Simulation summary

formula & case & theory & remark & result \\
\hline
clean (2×4)-reconstructed (001) surface of GaP with mixed dimers & reaction In(CH3)3(g) → In(CH3)2* + CH3* (dissociative adsorption; In(CH3)2 goes to the P atom and CH3 to the Ga atom) at the two atoms of one dimer (bare Ga and bare P), surface cell area 2.36 nm² & HSE06-D3(BJ)//r2SCAN+rVV10 & not checked against measurements & reaction energy (from the separated reactants to the product) -1.74 eV \\
a-SiO$_2$ (4.1 OH/nm²) & reaction O-H* + HfCl4 → O-HfCl3* + HCl at a full inhibitor layer of bis(dimethylamino)dimethylsilane (bound by SiMe2(NMe2)2 + H* → SiC4H12N* + C2H7N; 2.1 per nm²), less one molecule per cell,, 1.45 nm² surface unit cell & optB88-vdW//r2SCAN+rVV10 & not checked against measurements; one patch of a glass that a learned potential made; the reference layer relaxed to a lower form; the slab has a lower form & reaction energy (from the separated reactants to the separated products) -0.58 eV \\
reaction of adsorbed TaHBr$_4$ with adsorbed H to form adsorbed TaBr$_4$ and adsorbed H$_2$ on the Al-terminated (110) facet of Al$_3$Ta & - & r2SCAN+rVV10//rev-vdW-DF2 & this method puts whole depositions too far uphill & reaction energy (each species adsorbed separately) -0.11 eV \\
bond scission of adsorbed MoOF that gives MoF* and O* on molybdenum (321) & - & optB88-vdW//rev-vdW-DF2 & this method puts whole depositions too far uphill & reaction energy (each species adsorbed separately) -0.09 eV \\
non-crystalline SiC hydrogenated to 42 at.% H (cell formula Si$_{40}$C$_{44}$H$_{60}$) & reaction Si-CH3 + H2 → Si-H + CH4 of one molecule with one Si-CH3 bond, at one 1.89 Å bond picked for a low transition state, with the attacked Si bonded to 3 C and 1 Si, and the leaving C to 3 H and 1 Si at angles of 107°, 107° and 119° to the bond & rev-vdW-DF2 on r2SCAN+rVV10 geometries & the same calculation in r2SCAN+rVV10 missed its lab check on reaction energies; the glass is a bond-switching model & reaction energy (from the free gas and the empty glass, with the by-product removed to the gas, negative if favourable) -0.38 eV \\
decomposition of adsorbed CH$_3$C(C)NH to adsorbed CH$_3$CNH and adsorbed atomic carbon on the Rh(111) surface & - & RPBE//rev-vdW-DF2 & not checked against measurements & reaction energy (each species adsorbed separately) 0.20 eV \\
SiBr* + H* → HBr* + Si* step on the Si-terminated (112) facet of tetragonal MoSi$_2$ & - & r2SCAN+rVV10//rev-vdW-DF2 & not checked against measurements; the surface itself rearranges & reaction energy (each species adsorbed separately) 1.43 eV \\
Re(0001) with 1.0×10¹⁴ cm⁻² Cl adsorbed on the terrace & etch step *Re + *Cl → ReCl(g) (the Re is an adatom, and takes Cl from the terrace), surface unit cell of 1.05 nm² & rev-vdW-DF2//r2SCAN+rVV10 & not checked against measurements; the open-shell product is less sure & reaction energy (to the separated products) 7.04 eV; desorption energy of the gaseous product 7.29 eV \\
a-HfO$_2$ (6.7 OH/nm²) & reaction iPrOH → OiPr* + H* (by O-H scission; iPrOH = isopropanol), 1.19 nm² surface unit cell & ωB97M-V//r2SCAN+rVV10 & not checked against measurements; one patch of a glass that a learned potential made & reaction energy (from the separated reactants to the adsorbed products) -1.10 eV \\
amorphous Ta2O5 with 4.7 OH per nm² & reaction O-[C5H13O2Si]* + Hf(NMe2)4 → O-Hf(NMe2)3* + [C5H13O2Si]NMe2 (Hf(NMe2)4 = tetrakis(dimethylamido)hafnium) at a full inhibitor layer of trimethoxy(propyl)silane (bound by Si(nPr)(OMe)3 + H* → SiC5H13O2* + CH4O; 1.6 per nm²), 1.27 nm² cell & optB88-vdW//r2SCAN+rVV10 & not checked against measurements; one patch of a glass that a learned potential made; other bonds change too; the slab has a lower form & reaction energy (from the separated reactants to the adsorbed products) -0.83 eV \\
4H-SiC(0001) slab with every top-layer silicon atom terminated by one OH group & reaction O-H* + Hf(NMe2)4 → O-Hf(NMe2)3* + HNMe2 (with further changes of bonds; Hf(NMe2)4 = tetrakis(dimethylamido)hafnium), 0.98 nm² surface unit cell & optB88-vdW//r2SCAN+rVV10 & not checked against measurements; includes a surface proton's move; on the hexagonally stacked one of this polytype's two terraces & reaction energy (from the separated reactants to the separated products, with the surface annealed) -3.11 eV \\
clean tungsten (110) surface & reaction [C4H7O]* + Mo(NtBu)2(NMe2)2 → NMe2* + [C4H7O]Mo(NtBu)2(NMe2)* (Mo(NtBu)2(NMe2)2 = bis(tert-butylimido)bis(dimethylamido)molybdenum) at a full inhibitor layer of butanal (bound by butanal → C4H7O* + ½ H2; 4.0 per nm²), 1.48 nm² surface unit cell & r2SCAN+rVV10 & not checked against measurements & reaction energy (from the separated reactants to the adsorbed products) 1.39 eV \\
fluorine-doped silicate glass (SiOF) with 7 at% F (Si$_{36}$F$_8$O$_{68}$ supercell) & reaction Si-F + HCl → Si-Cl + HF of one molecule with one Si-F bond, local geometry of one 1.58 Å bond selected for an energetically low transition state: target Si 1.58 Å from its F and 1.60, 1.61 and 1.61 Å from its three O, outgoing F linked to 1 Si & r2SCAN+rVV10 & this method missed its lab check on reaction energies; the glass is a bond-switching model & reaction energy (from the free gas and the empty glass, with the by-product removed to the gas, negative if favourable) 0.54 eV \\
reaction Ru(dmpd)2* + O* → Ru(CH3C(CH)CHC(CH2)CH3)(dmpd)* + OH* on Ru(0001) & dmpd: 2,4-dimethylpentadienyl & optB88-vdW//rev-vdW-DF2 & this method puts whole depositions too far uphill & reaction energy (each species adsorbed separately) -2.36 eV \\
a-Al$_2$O$_3$ (7.2 OH/nm²) & reaction FC6H4NH2* → FC6H4NH2 at a full inhibitor layer of FC6H4NH2 (bound by FC6H4NH2 + OH* → C6H5NF* + H2O; 3.6 per nm²), 1.11 nm² surface unit cell & r2SCAN+rVV10 & this method missed its lab check on layers' densities and losses; one patch of a glass that a learned potential made; the slab has a lower form & reaction energy (to the separated products) 1.44 eV \\
surface-mediated loss of the CH$_3$N(CH$_3$)CH$_2$CHN(CH$_3$)CH$_3$ ligand, Co(CH$_3$N(CH$_3$)CH$_2$CHN(CH$_3$)CH$_3$)* → Co* + CH$_3$N(CH$_3$)CH$_2$CHN(CH$_3$)CH$_3$*, on Al/Co-terminated CoAl(110) & - & rev-vdW-DF2 & this method puts whole depositions too far uphill; the program warned about an electronic state & reaction energy (each species adsorbed separately) 0.14 eV \\